Compound  Space group  System  Functional  Remark  Result
NaSbO₃/AgSbO₃ grown on SrTiO₃(001)  -  -  a dielectric-dependent hybrid + SOC  this method failed a lab check: barrier for electrons  electron barrier from the first layer into the second -0.917 eV
hexagonal AcBr₃ (101̄0) with a hexagonal LaBr₃ (101̄0) overlayer  -  -  r2SCAN+rVV10 with HSE06 band edges  -  valence offset (film less substrate) 0.243 eV; conduction offset (film less substrate) -0.282 eV
Pnma SrZrO3(001) on F-43m ZnSe(110)  -  -  r2SCAN+rVV10  -  work of separation 1.05 J/m²; shortest distance across 1.95 Å; interface dipole -1.16 eV
B6P  R-3m  -  r2SCAN+rVV10  -  net magnetic moment 0.0 μB per atom
YHfZr₇Al₃  Cmmm, orthorhombic  -  r2SCAN  -  density 6.37 g/cm³; energy above competing phases 57 meV/atom; cohesive energy 5.34 eV/atom; states at Fermi level 0.90 per eV per atom
Zr₃ReOsSi₂  I4₁md, tetragonal  (001) face  r2SCAN  -  surface energy 1.8 J/m²
Ba/InAs (110) contact  -  -  r2SCAN with HSE06 band edges  this method failed a lab check: a barrier's change between two contacts on one III–V crystal; this method failed a lab check: a barrier's change between two nitrides or other such compounds on Si or Ge  electron barrier -0.384 eV; hole barrier 0.633 eV
cubic ZnGa₂O₄ (111)/1:2 ordered perovskite Ba₃MgNb₂O₉ (0001)  -  -  r2SCAN+rVV10  -  work of separation 3.23 J/m²; shortest distance across 1.93 Å; interface dipole 1.90 eV
cubic FeSi (110) with a cubic CdSe (110) overlayer  -  -  r2SCAN+rVV10 with HSE06 band edges  -  valence offset (film less substrate) -1.09 eV; conduction offset (film less substrate) -1.16 eV
rhombohedral Ga₂O₃ (0001)/SiO₂ (101) [P4₁2₁2]  -  -  r2SCAN+rVV10  -  shortest distance across 1.60 Å
MgPd2  I4/mmm  (001) surface  r2SCAN  -  surface energy 1.5 J/m²
tetragonal Ca₄As₂O (001)/cubic BeS (110)  -  -  r2SCAN+rVV10  -  work of separation 0.565 J/m²; shortest distance across 2.10 Å; interface dipole -1.36 eV